DFT results

the aqueous reaction HF + Ge(OH)3(NH2) → NH3 + GeF(OH)3, undissociated molecules at 1 mol/L in pure water, no explicit solvent; DLPNO-CCSD(T)/CBS//B3LYP-D4 plus ωB97M-V/SMD solvation (remark: checked against only a few measurements; the continuum hydrates HF too weakly); reaction Gibbs energy Δ_rG at 25 °C -39.9 kJ mol⁻¹